First-principles data

With r²SCAN+U, we obtain for KCaNpBr6 in P-31c a calculated band gap of 2.85 eV.

With r²SCAN, we obtain for Pd<sub>3</sub>Pt<sub>2</sub>Ga<sub>2</sub> in C2/m (remark: metallic, and in good metals electrons carry most of the heat) a bulk over shear modulus of 5.16, a longitudinal sound speed of 4.06 km/s, a transverse sound speed of 1.60 km/s, a mean sound speed of 1.81 km/s, a Debye temperature of 219 K and a minimum lattice thermal conductivity of 0.67 W/(m K).